Relaxed structures from a DFT study of these cases:
- bis(ethylcyclopentadienyl)ruthenium adsorbed on a full inhibitor layer of octylphosphonic acid (bound by OctPO3H2 → PC8H18O3* + ½ H2; 5.0 per nm²) on bare TiN(100)
- the reaction Ru(EtCp)2 → C14H17Ru* + H* (by C-H scission, on the surface's metal atoms; Ru(EtCp)2 = bis(ethylcyclopentadienyl)ruthenium) at a full inhibitor layer of octylphosphonic acid (bound by OctPO3H2 → PC8H18O3* + ½ H2; 5.0 per nm²) on bare TiN(100)
- the reaction [C8H17O3P]H* + Ru(EtCp)2 → [C8H17O3P]Ru(EtCp)* + EtCpH (Ru(EtCp)2 = bis(ethylcyclopentadienyl)ruthenium) at a full inhibitor layer of octylphosphonic acid (bound by OctPO3H2 → PC8H18O3* + ½ H2; 5.0 per nm²) on bare TiN(100)
- bis(ethylcyclopentadienyl)ruthenium adsorbed on a full inhibitor layer of octylphosphonic acid (bound by OctPO3H2 → PC8H18O3* + ½ H2; 5.0 per nm²), less one molecule per cell, on bare TiN(100)
- the reaction Ru(EtCp)2 → C14H17Ru* + H* (by C-H scission, on the surface's metal atoms; Ru(EtCp)2 = bis(ethylcyclopentadienyl)ruthenium) at a full inhibitor layer of octylphosphonic acid (bound by OctPO3H2 → PC8H18O3* + ½ H2; 5.0 per nm²), less one molecule per cell, on bare TiN(100)
- the reaction [C8H17O3P]H* + Ru(EtCp)2 → [C8H17O3P]Ru(EtCp)* + EtCpH (Ru(EtCp)2 = bis(ethylcyclopentadienyl)ruthenium) at a full inhibitor layer of octylphosphonic acid (bound by OctPO3H2 → PC8H18O3* + ½ H2; 5.0 per nm²), less one molecule per cell, on bare TiN(100)

They can include metastable forms and reference structures, such as a clean host or a free molecule. Learned potentials proposed many of the starting structures, and made any amorphous part.

A slab (C78H162N80O24P8RuTi80), relaxed in r2SCAN+rVV10 with the first 80 atoms held:
433
Lattice="13.3585 0 0 0 13.3585 0 0 0 37.5" pbc="T T F"
N 0 0 6
N 6.679 0 6
Ti 4.676 0.668 6
Ti 11.355 0.668 6
N 2.672 1.336 6
N 9.351 1.336 6
Ti 0.668 2.004 6
Ti 7.347 2.004 6
N 5.343 2.672 6
N 12.023 2.672 6
Ti 3.34 3.34 6
Ti 10.019 3.34 6
N 1.336 4.008 6
N 8.015 4.008 6
Ti 6.011 4.676 6
Ti 12.691 4.676 6
N 4.008 5.343 6
N 10.687 5.343 6
Ti 2.004 6.011 6
Ti 8.683 6.011 6
N 0 6.679 6
N 6.679 6.679 6
Ti 4.676 7.347 6
Ti 11.355 7.347 6
N 2.672 8.015 6
N 9.351 8.015 6
Ti 0.668 8.683 6
Ti 7.347 8.683 6
N 5.343 9.351 6
N 12.023 9.351 6
Ti 3.34 10.019 6
Ti 10.019 10.019 6
N 1.336 10.687 6
N 8.015 10.687 6
Ti 6.011 11.355 6
Ti 12.691 11.355 6
N 4.008 12.023 6
N 10.687 12.023 6
Ti 2.004 12.691 6
Ti 8.683 12.691 6
Ti 0 0 8.112
Ti 6.679 0 8.112
N 4.676 0.668 8.112
N 11.355 0.668 8.112
Ti 2.672 1.336 8.112
Ti 9.351 1.336 8.112
N 0.668 2.004 8.112
N 7.347 2.004 8.112
Ti 5.343 2.672 8.112
Ti 12.023 2.672 8.112
N 3.34 3.34 8.112
N 10.019 3.34 8.112
Ti 1.336 4.008 8.112
Ti 8.015 4.008 8.112
N 6.011 4.676 8.112
N 12.691 4.676 8.112
Ti 4.008 5.343 8.112
Ti 10.687 5.343 8.112
N 2.004 6.011 8.112
N 8.683 6.011 8.112
Ti 0 6.679 8.112
Ti 6.679 6.679 8.112
N 4.676 7.347 8.112
N 11.355 7.347 8.112
Ti 2.672 8.015 8.112
Ti 9.351 8.015 8.112
N 0.668 8.683 8.112
N 7.347 8.683 8.112
Ti 5.343 9.351 8.112
Ti 12.023 9.351 8.112
N 3.34 10.019 8.112
N 10.019 10.019 8.112
Ti 1.336 10.687 8.112
Ti 8.015 10.687 8.112
N 6.011 11.355 8.112
N 12.691 11.355 8.112
Ti 4.008 12.023 8.112
Ti 10.687 12.023 8.112
N 2.004 12.691 8.112
N 8.683 12.691 8.112
N -0.001 0.001 10.237
Ti 4.699 0.671 10.228
Ti 11.332 0.668 10.222
N 2.672 1.336 10.236
Ti 0.652 2.031 10.219
Ti 7.362 2.007 10.228
N 5.348 2.67 10.25
Ti 10.031 3.34 10.229
Ti 3.345 3.355 10.22
N 8.018 4.006 10.248
Ti 6 4.662 10.227
Ti 12.684 4.671 10.228
Ti 1.99 6.005 10.24
Ti 8.698 5.988 10.214
N 6.678 6.68 10.237
Ti 4.652 7.348 10.222
Ti 11.378 7.349 10.229
N 9.351 8.015 10.236
Ti 0.683 8.686 10.229
Ti 7.331 8.71 10.219
N 12.027 9.348 10.249
Ti 3.351 10.019 10.229
Ti 10.024 10.034 10.219
N 1.338 10.685 10.248
Ti 12.68 11.341 10.228
Ti 6.004 11.35 10.227
Ti 2.019 12.667 10.215
Ti 8.669 12.684 10.239
N 6.682 0 10.263
N 9.347 1.334 10.263
N 12.019 2.668 10.263
N 1.334 4.01 10.259
N 4.001 5.347 10.257
N 10.692 5.346 10.256
N 0.003 6.679 10.263
N 2.668 8.013 10.264
N 5.34 9.347 10.263
N 8.013 10.689 10.258
N 4.013 12.025 10.256
N 10.681 12.026 10.257
Ti 0 0 12.217
Ti 2.673 1.335 12.215
Ti 6.68 6.678 12.217
Ti 9.352 8.014 12.214
N 11.368 0.644 12.29
N 4.665 0.694 12.311
N 0.672 1.985 12.343
N 7.355 1.996 12.298
Ti 5.36 2.693 12.34
N 3.346 3.318 12.293
N 10.017 3.356 12.302
Ti 8.033 4.027 12.344
N 6.007 4.7 12.312
N 12.695 4.658 12.297
N 1.989 6.019 12.329
N 8.679 6.029 12.332
N 4.689 7.323 12.291
N 11.344 7.372 12.312
N 0.677 8.674 12.299
N 7.351 8.664 12.342
Ti 12.039 9.37 12.339
N 3.338 10.035 12.304
N 10.026 9.997 12.292
Ti 1.353 10.705 12.345
N 6.016 11.338 12.297
N 12.686 11.379 12.313
N 1.999 12.708 12.332
N 8.669 12.699 12.327
Ti 6.675 0.004 12.371
Ti 9.348 1.332 12.397
Ti 12.033 2.666 12.411
Ti 1.32 3.982 12.388
Ti 3.977 5.335 12.355
Ti 10.68 5.349 12.381
Ti 13.355 6.682 12.373
Ti 2.67 8.012 12.4
Ti 5.355 9.345 12.411
Ti 7.999 10.662 12.385
Ti 4 12.027 12.38
Ti 10.658 12.014 12.355
O 9.568 1.395 14.375
O 11.867 2.516 14.407
O 5.598 2.864 14.423
O 1.503 3.969 14.396
O 7.92 3.976 14.402
O 10.832 5.451 14.375
O 2.898 8.072 14.38
O 5.197 9.192 14.41
O 12.275 9.53 14.419
O 1.236 10.648 14.404
O 8.179 10.652 14.389
O 4.151 12.137 14.374
O 3.734 5.189 14.48
O 13.121 6.603 14.47
O 10.416 11.865 14.477
O 6.441 13.288 14.466
H 5.044 5.187 15.119
H 11.725 11.843 15.132
H 4.882 1.728 15.154
P 10.64 2.09 15.207
P 6.626 3.729 15.167
P 11.806 6.266 15.203
H 11.555 8.396 15.154
P 3.97 8.77 15.211
P 13.305 10.385 15.171
P 5.126 12.954 15.199
H 9.338 3.776 15.325
P 2.489 4.729 15.263
H 1.076 6.342 15.336
H 2.663 10.453 15.321
P 9.167 11.41 15.256
H 7.757 13.026 15.33
O 5.989 5.116 15.513
O 12.663 11.763 15.542
O 4.443 0.95 15.625
O 11.122 7.62 15.632
O 9.971 3.316 15.933
O 1.786 5.958 15.935
O 3.298 9.999 15.929
O 8.467 12.641 15.927
H 11.743 0.264 16.185
H 5.087 6.958 16.211
H 3.53 2.877 16.314
H 10.21 9.56 16.306
H 12.789 4.555 16.444
H 1.005 8.733 16.428
H 6.102 11.24 16.44
H 7.666 2.09 16.454
C 11.154 1.087 16.586
C 4.476 7.771 16.599
C 7.004 2.924 16.712
C 2.923 3.709 16.673
C 12.143 5.392 16.73
C 0.335 9.555 16.701
C 9.596 10.388 16.663
C 5.461 12.082 16.725
H 10.245 0.66 17.02
H 1.969 3.266 16.984
H 11.193 4.945 17.032
H 3.563 7.328 17.008
H 8.642 9.939 16.969
H 4.51 11.642 17.032
H 6.074 2.484 17.086
H 12.767 9.101 17.067
H 12.857 2.274 17.176
H 6.165 8.946 17.258
H 8.45 4.41 17.361
H 1.766 11.042 17.376
H 6.938 0.107 17.516
H 4.525 4.875 17.547
H 0.253 6.778 17.529
H 11.187 11.561 17.542
C 11.971 1.828 17.642
C 5.249 8.519 17.683
C 7.644 3.807 17.784
C 0.964 10.426 17.787
C 3.588 4.405 17.862
C 12.752 6.201 17.876
C 10.25 11.09 17.852
C 6.078 12.892 17.866
H 11.385 2.654 18.06
H 4.655 9.36 18.056
H 5.342 0.257 18.236
H 6.898 4.507 18.172
H 2.941 5.213 18.223
H 12.013 6.922 18.244
H 0.21 11.116 18.181
H 9.598 11.896 18.207
H 13.004 0.075 18.332
H 8.842 2.171 18.454
H 6.223 6.769 18.472
H 2.183 8.801 18.465
H 4.489 2.603 18.627
H 0.521 4.529 18.614
H 11.158 9.297 18.629
H 7.199 11.213 18.598
C 12.397 0.885 18.758
C 5.6 7.593 18.841
C 8.191 2.933 18.902
C 1.513 9.552 18.904
C 3.874 3.431 19.002
C 13.204 5.295 19.017
C 10.533 10.122 18.996
C 6.528 11.982 19.003
H 11.505 0.404 19.182
H 4.677 7.13 19.218
H 2.933 2.974 19.337
H 9.594 9.659 19.328
H 7.361 2.382 19.365
H 12.34 4.75 19.42
H 0.686 8.99 19.358
H 5.661 11.441 19.405
H 0.71 2.048 19.457
H 9.841 4.165 19.53
H 3.14 10.804 19.55
H 7.256 8.721 19.636
H 1.44 6.545 19.741
H 8.129 13.22 19.739
H 5.495 4.573 19.836
H 12.145 11.274 19.827
C 13.17 1.573 19.871
C 8.976 3.661 19.982
C 6.306 8.299 19.989
C 2.261 10.311 19.987
C 0.554 6.036 20.144
C 7.239 12.713 20.135
C 4.576 4.085 20.184
C 11.224 10.791 20.175
H 12.562 2.387 20.287
H 5.7 9.155 20.313
H 8.361 4.45 20.433
H 1.626 11.115 20.38
H 6.589 0.149 20.526
H 13.26 6.83 20.531
H 10.007 1.876 20.564
H 3.946 4.889 20.586
H 10.591 11.6 20.561
H 0.825 13.173 20.583
H 3.305 8.585 20.738
H 5.495 2.269 20.88
H 1.575 4.296 20.897
H 7.188 6.545 20.881
H 12.149 8.991 20.901
H 8.26 10.97 20.878
C 0.203 0.621 20.991
C 9.441 2.684 21.052
C 2.686 9.403 21.131
C 6.557 7.391 21.184
C 4.928 3.11 21.301
C 0.97 5.124 21.291
C 11.57 9.832 21.306
C 7.641 11.786 21.274
H 12.658 0.134 21.379
H 8.561 2.199 21.495
H 5.602 6.951 21.504
H 1.792 8.925 21.553
H 4.009 2.676 21.715
H 11.176 3.768 21.74
H 0.076 4.659 21.727
H 10.65 9.395 21.717
H 6.742 11.306 21.681
H 1.911 1.669 21.776
H 4.369 10.545 21.85
H 6.674 4.151 21.999
H 2.659 6.282 21.969
H 13.29 10.917 21.995
H 9.305 12.943 22.013
C 0.94 1.302 22.135
H 8.184 8.492 22.076
C 10.295 3.27 22.166
C 3.436 10.119 22.243
H 0.381 2.192 22.449
C 5.742 3.75 22.418
C 1.748 5.834 22.391
C 7.195 8.111 22.364
C 12.369 10.496 22.418
C 8.387 12.484 22.403
H 11.305 1.429 22.594
H 6.596 8.999 22.607
H 2.84 10.974 22.588
H 9.737 4.05 22.7
H 5.198 4.615 22.818
H 1.154 6.676 22.771
H 11.806 11.35 22.817
H 7.777 13.315 22.781
H 1.673 12.843 23.013
H 6.555 1.898 23.138
C 10.74 2.191 23.146
H 4.387 8.39 23.096
H 13.227 8.667 23.132
H 2.697 4.066 23.157
H 9.35 10.728 23.187
C 1.15 0.393 23.336
H 7.978 6.392 23.399
C 3.747 9.215 23.429
H 9.851 1.68 23.533
C 2.122 4.915 23.546
C 6.075 2.792 23.554
C 7.322 7.246 23.61
C 12.727 9.549 23.554
C 8.731 11.553 23.559
H 0.172 0.059 23.704
H 6.34 6.816 23.846
H 2.817 8.75 23.776
H 7.809 11.09 23.928
H 5.145 2.449 24.021
H 12.437 3.28 23.953
H 1.207 4.489 23.974
H 11.812 9.176 24.029
H 2.917 1.371 24.119
H 10.703 6.987 24.097
H 7.936 3.723 24.166
H 3.837 6.052 24.238
H 1.202 10.535 24.158
C 11.568 2.717 24.306
H 5.341 10.431 24.256
H 10.407 12.663 24.383
C 1.926 1.061 24.462
C 6.983 3.416 24.607
C 2.917 5.616 24.639
H 8.832 8.44 24.623
C 4.408 9.959 24.579
C 0.266 10.189 24.603
C 9.444 12.257 24.705
H 1.407 1.955 24.816
H 13.305 6.872 24.799
C 7.84 8.021 24.813
H 11.931 1.907 24.943
H 10.982 3.398 24.923
C 11.112 6.45 24.941
H 6.521 4.305 25.045
H 3.755 10.752 24.955
H 2.342 6.431 25.086
H 7.171 8.852 25.052
H 13.141 11.06 25.056
H 8.848 13.093 25.082
H 2.061 0.391 25.314
C 12.489 6.382 25.307
H 7.204 2.717 25.417
H 3.195 4.926 25.439
H 4.641 9.293 25.413
H 0.507 9.486 25.402
H 9.626 11.579 25.541
H 7.922 7.391 25.701
H 9.306 5.499 25.865
C 10.373 5.669 25.881
H 11.314 10.121 26.232
C 12.598 5.554 26.466
C 11.286 5.107 26.831
Ru 11.36 7.286 26.948
H 0.157 5.312 26.98
C 11.233 9.462 27.082
H 9.04 9.043 27.18
H 10.867 3.137 27.485
C 10.027 8.889 27.589
H 13.353 9.269 27.778
C 10.926 4.144 27.918
C 12.313 9.008 27.897
H 8.339 6.277 28.045
H 9.919 4.378 28.276
H 7.538 7.761 28.557
C 10.351 8.074 28.721
H 12.895 3.803 28.769
C 8.111 6.902 28.91
C 11.769 8.155 28.903
C 11.903 4.129 29.087
H 12.002 5.127 29.518
H 7.472 6.335 29.589
C 9.394 7.339 29.607
H 12.329 7.656 29.681
H 11.567 3.445 29.867
H 9.904 6.468 30.028
H 9.14 7.982 30.459

A slab (C78H162N80O24P8RuTi80), relaxed in r2SCAN+rVV10 with the first 80 atoms held:
433
Lattice="13.3585 0 0 0 13.3585 0 0 0 37.5" pbc="T T F"
N 0 0 6
N 6.679 0 6
Ti 4.676 0.668 6
Ti 11.355 0.668 6
N 2.672 1.336 6
N 9.351 1.336 6
Ti 0.668 2.004 6
Ti 7.347 2.004 6
N 5.343 2.672 6
N 12.023 2.672 6
Ti 3.34 3.34 6
Ti 10.019 3.34 6
N 1.336 4.008 6
N 8.015 4.008 6
Ti 6.011 4.676 6
Ti 12.691 4.676 6
N 4.008 5.343 6
N 10.687 5.343 6
Ti 2.004 6.011 6
Ti 8.683 6.011 6
N 0 6.679 6
N 6.679 6.679 6
Ti 4.676 7.347 6
Ti 11.355 7.347 6
N 2.672 8.015 6
N 9.351 8.015 6
Ti 0.668 8.683 6
Ti 7.347 8.683 6
N 5.343 9.351 6
N 12.023 9.351 6
Ti 3.34 10.019 6
Ti 10.019 10.019 6
N 1.336 10.687 6
N 8.015 10.687 6
Ti 6.011 11.355 6
Ti 12.691 11.355 6
N 4.008 12.023 6
N 10.687 12.023 6
Ti 2.004 12.691 6
Ti 8.683 12.691 6
Ti 0 0 8.112
Ti 6.679 0 8.112
N 4.676 0.668 8.112
N 11.355 0.668 8.112
Ti 2.672 1.336 8.112
Ti 9.351 1.336 8.112
N 0.668 2.004 8.112
N 7.347 2.004 8.112
Ti 5.343 2.672 8.112
Ti 12.023 2.672 8.112
N 3.34 3.34 8.112
N 10.019 3.34 8.112
Ti 1.336 4.008 8.112
Ti 8.015 4.008 8.112
N 6.011 4.676 8.112
N 12.691 4.676 8.112
Ti 4.008 5.343 8.112
Ti 10.687 5.343 8.112
N 2.004 6.011 8.112
N 8.683 6.011 8.112
Ti 0 6.679 8.112
Ti 6.679 6.679 8.112
N 4.676 7.347 8.112
N 11.355 7.347 8.112
Ti 2.672 8.015 8.112
Ti 9.351 8.015 8.112
N 0.668 8.683 8.112
N 7.347 8.683 8.112
Ti 5.343 9.351 8.112
Ti 12.023 9.351 8.112
N 3.34 10.019 8.112
N 10.019 10.019 8.112
Ti 1.336 10.687 8.112
Ti 8.015 10.687 8.112
N 6.011 11.355 8.112
N 12.691 11.355 8.112
Ti 4.008 12.023 8.112
Ti 10.687 12.023 8.112
N 2.004 12.691 8.112
N 8.683 12.691 8.112
N 0 0.002 10.236
Ti 4.699 0.67 10.228
Ti 11.332 0.668 10.22
N 2.672 1.336 10.235
Ti 0.654 2.032 10.216
Ti 7.362 2.007 10.23
N 5.348 2.668 10.25
Ti 10.027 3.341 10.227
Ti 3.346 3.356 10.22
Ti 5.999 4.661 10.23
Ti 12.684 4.674 10.225
Ti 1.991 6.004 10.241
Ti 8.695 5.987 10.215
N 6.677 6.68 10.238
Ti 4.652 7.346 10.224
Ti 11.377 7.351 10.228
N 9.35 8.015 10.237
Ti 0.682 8.686 10.228
Ti 7.332 8.71 10.221
N 12.027 9.349 10.248
Ti 3.35 10.018 10.228
Ti 10.023 10.035 10.22
N 1.338 10.685 10.248
Ti 6.005 11.349 10.229
Ti 12.68 11.341 10.226
Ti 2.019 12.666 10.213
Ti 8.67 12.683 10.242
N 9.347 1.334 10.264
N 12.019 2.67 10.257
N 1.334 4.011 10.259
N 8.015 4.006 10.252
N 4.002 5.347 10.261
N 10.691 5.347 10.254
N 0.002 6.68 10.264
N 2.668 8.012 10.263
N 5.339 9.347 10.264
N 8.013 10.689 10.262
N 4.013 12.024 10.254
N 10.681 12.027 10.256
N 6.682 13.357 10.263
Ti 0.001 0 12.214
Ti 2.671 1.334 12.213
Ti 6.68 6.68 12.217
Ti 9.353 8.014 12.217
N 11.371 0.647 12.288
N 4.663 0.689 12.311
N 0.673 1.987 12.338
N 7.357 1.993 12.3
Ti 5.358 2.685 12.341
N 3.346 3.317 12.295
N 10.013 3.359 12.296
N 6.004 4.698 12.322
N 12.696 4.664 12.293
N 1.989 6.019 12.332
N 8.675 6.028 12.334
N 4.686 7.323 12.294
N 11.343 7.373 12.308
N 0.675 8.675 12.296
N 7.35 8.664 12.348
Ti 12.041 9.374 12.336
N 3.335 10.034 12.297
N 10.027 9.998 12.293
Ti 1.354 10.707 12.346
N 6.017 11.335 12.297
N 12.688 11.381 12.312
N 1.999 12.708 12.333
N 8.67 12.699 12.332
Ti 6.676 -0.001 12.37
Ti 9.352 1.336 12.397
Ti 12.04 2.674 12.393
Ti 1.323 3.986 12.389
Ti 8.025 4.026 12.354
Ti 3.983 5.333 12.366
Ti 10.673 5.347 12.376
Ti 13.349 6.682 12.376
Ti 2.664 8.009 12.396
Ti 5.35 9.346 12.41
Ti 8.003 10.66 12.393
Ti 3.998 12.027 12.377
Ti 10.661 12.017 12.354
O 9.601 1.41 14.378
O 11.882 2.576 14.375
O 5.595 2.793 14.414
O 1.503 3.974 14.395
O 7.892 3.96 14.42
O 10.812 5.454 14.367
O 2.864 8.08 14.377
O 5.161 9.205 14.402
O 12.284 9.537 14.416
O 1.244 10.647 14.407
O 8.208 10.647 14.409
O 4.149 12.108 14.371
O 3.748 5.175 14.497
O 13.095 6.619 14.477
O 10.435 11.882 14.47
O 6.434 13.264 14.466
H 11.516 8.437 15.113
H 11.739 11.848 15.128
H 4.853 1.67 15.162
P 10.678 2.118 15.19
P 6.635 3.604 15.204
H 5.057 5.054 15.218
P 11.763 6.304 15.187
P 3.942 8.766 15.208
P 13.315 10.383 15.176
P 5.129 12.909 15.206
H 9.363 3.789 15.349
P 2.489 4.727 15.268
H 1.072 6.339 15.35
P 9.189 11.434 15.259
H 7.746 13.025 15.306
H 2.66 10.46 15.358
O 12.673 11.762 15.545
O 11.048 7.659 15.557
O 4.442 0.895 15.659
O 5.95 4.924 15.698
O 10 3.323 15.944
O 1.784 5.955 15.942
O 8.479 12.675 15.899
O 3.276 9.978 15.964
H 11.907 0.343 16.069
H 4.83 6.81 16.096
H 7.787 1.901 16.281
H 3.612 2.927 16.3
H 10.294 9.655 16.391
H 6.112 11.163 16.387
C 11.307 1.129 16.527
H 12.704 4.626 16.493
H 1.041 8.766 16.482
C 7.084 2.657 16.649
C 4.496 7.74 16.551
C 2.929 3.694 16.667
C 12.065 5.479 16.743
H 6.431 8.666 16.671
C 0.33 9.564 16.72
C 9.645 10.474 16.704
C 5.472 11.995 16.705
H 12.924 2.492 16.937
H 2.004 3.165 16.926
H 10.467 0.648 17.034
H 6.187 2.119 16.966
H 8.706 10.008 17.025
H 4.519 11.54 16.987
H 11.106 5.054 17.051
H 12.765 9.081 17.054
H 3.63 7.5 17.175
C 5.642 8.341 17.36
H 1.665 11.123 17.431
C 12.18 1.919 17.502
H 8.395 4.179 17.486
H 0.217 6.825 17.52
H 11.18 11.755 17.529
H 4.338 5.039 17.619
H 6.984 13.267 17.605
C 7.688 3.42 17.83
H 6.476 6.415 17.795
C 0.87 10.479 17.819
H 0.217 0.343 17.921
C 3.508 4.386 17.903
C 12.679 6.31 17.869
H 5.301 9.233 17.895
C 10.258 11.268 17.859
C 6.076 12.737 17.897
H 11.57 2.648 18.047
H 9.128 1.877 18.163
H 11.969 7.081 18.189
H 0.069 11.146 18.153
H 9.568 12.067 18.153
H 5.364 0.129 18.261
C 6.214 7.329 18.341
H 4.784 2.746 18.435
H 6.896 3.952 18.368
H 2.745 5.027 18.359
H 8.186 8.182 18.356
C 12.892 0.996 18.479
H 7.098 10.994 18.625
H 0.31 4.591 18.667
H 2.235 9.053 18.66
C 8.404 2.446 18.758
H 11.264 9.602 18.795
H 12.155 0.333 18.948
C 4.02 3.368 18.918
C 13.06 5.421 19.046
C 1.404 9.681 19.002
C 6.413 11.758 19.017
H 7.683 1.712 19.135
H 0.992 2.45 19.114
H 5.441 7.047 19.069
C 7.439 7.839 19.083
C 10.561 10.399 19.074
H 3.213 2.678 19.196
H 5.503 11.22 19.314
H 8.439 5.96 19.357
H 0.624 8.996 19.36
H 9.645 9.893 19.4
H 9.846 3.83 19.54
H 12.159 4.96 19.473
C 0.298 1.732 19.569
H 1.386 6.582 19.702
H 7.166 8.718 19.682
H 2.641 11.254 19.786
H 1.832 0.262 19.881
C 9.128 3.093 19.926
H 5.319 4.788 19.878
H 12.023 11.752 19.879
C 8.06 6.779 19.979
H 7.973 12.901 19.959
C 0.484 6.133 20.14
C 1.848 10.584 20.145
H 10.584 1.527 20.172
H 12.957 2.33 20.168
C 4.614 3.999 20.171
H 9.99 7.702 20.247
C 11.136 11.209 20.228
C 7.039 12.401 20.247
H 1.008 11.231 20.417
C 1.065 0.779 20.472
H 6.132 2.513 20.459
H 8.417 3.658 20.543
H 13.255 6.968 20.543
H 10.409 11.98 20.52
H 7.279 6.34 20.613
H 3.416 8.154 20.609
H 4.342 9.642 20.625
H 6.377 13.19 20.63
H 3.824 4.498 20.746
C 9.861 2.075 20.792
H 1.396 4.32 20.827
H 0.378 13.354 20.817
C 9.177 7.304 20.867
H 8.014 10.628 20.982
H 9.143 1.324 21.146
C 5.341 2.991 21.051
H 10.127 5.415 21.202
C 3.618 9.053 21.205
H 12.295 9.664 21.184
H 4.654 2.183 21.337
C 0.889 5.19 21.265
H 2.393 2.223 21.362
C 2.337 9.859 21.394
C 7.33 11.4 21.359
H 8.803 8.151 21.459
C 11.516 10.39 21.455
H 11.336 3.397 21.642
H 6.402 10.877 21.63
C 1.707 1.431 21.685
H 13.346 4.794 21.753
H 2.681 6.24 21.822
C 9.73 6.24 21.801
H 6.236 8.255 21.762
H 1.546 9.195 21.768
H 10.654 9.8 21.788
H 5.204 6.827 21.851
C 10.579 2.681 21.99
H 6.607 4.437 22.018
H 3.275 13.347 21.984
H 11.663 7.146 22.17
H 2.506 10.603 22.183
H 11.949 1.049 22.281
H 0.934 1.932 22.282
C 5.959 3.598 22.303
C 1.796 5.815 22.315
H 12.857 11.872 22.255
H 8.858 12.557 22.337
H 8.905 5.815 22.388
C 5.469 7.758 22.363
H 7.551 2.167 22.47
C 4.25 8.651 22.533
C 2.456 0.436 22.563
H 9.866 3.265 22.587
C 12.005 11.269 22.599
C 7.929 12.036 22.605
C 10.81 6.756 22.734
H 1.285 6.657 22.797
H 1.781 12.967 22.814
C 11.243 1.638 22.879
H 2.78 3.997 22.877
H 5.172 4.028 22.935
H 11.217 11.987 22.854
H 7.248 12.812 22.98
C 6.771 2.593 23.111
H 4.528 9.56 23.079
H 10.48 0.932 23.229
H 3.499 8.145 23.15
H 5.919 7.492 23.323
H 6.126 1.754 23.397
C 2.244 4.814 23.373
H 11.175 5.969 23.395
H 10.439 7.565 23.368
H 8.928 10.288 23.358
H 3.694 1.873 23.621
H 13.228 9.819 23.607
H 12.739 2.944 23.747
C 8.219 11.042 23.723
C 3.001 1.057 23.841
H 1.359 4.356 23.83
C 12.411 10.508 23.852
H 4.014 5.881 24.032
H 7.3 10.499 23.973
C 11.961 2.248 24.074
H 8.061 4.035 24.092
H 13.046 7.619 24.208
H 11.576 9.883 24.188
H 2.19 1.474 24.446
C 7.404 3.2 24.355
H 3.532 0.324 24.453
C 3.119 5.421 24.46
H 12.439 1.487 24.696
H 11.262 2.806 24.705
H 0.373 12.011 24.694
H 9.715 12.232 24.747
H 12.517 5.037 24.816
H 8.003 2.47 24.903
H 6.64 3.587 25.035
H 2.576 6.192 25.012
C 12.846 11.435 24.979
C 8.777 11.716 24.97
H 3.444 4.664 25.177
C 13.24 7.135 25.152
H 12.055 12.149 25.222
H 9.87 8.791 25.38
H 8.076 12.463 25.353
C 12.951 5.773 25.475
H 9.226 6.197 25.682
H 8.971 11.001 25.771
H 13.081 10.881 25.889
H 1.233 3.198 26.107
C 0.446 7.749 26.312
C 9.988 8.212 26.283
C 9.643 6.835 26.447
H 0.769 8.776 26.394
H 10.198 3.949 26.648
C 13.33 5.534 26.835
Ru 11.783 7.078 26.759
H 8.47 4.192 26.889
C 1.18 3.373 27.184
H 12.403 3.663 27.241
C 0.5 6.763 27.347
C 9.413 4.005 27.405
H 2.095 3.89 27.479
C 13.304 4.211 27.529
C 10.524 8.682 27.521
H 1.157 2.404 27.685
H 10.887 9.68 27.718
C 9.961 6.441 27.788
H 9.337 3.032 27.893
C 9.712 5.104 28.415
H 0.866 6.916 28.352
C 10.511 7.591 28.445
H 13.247 4.366 28.61
H 10.579 4.832 29.026
H 8.868 5.193 29.111
H 10.86 7.62 29.467
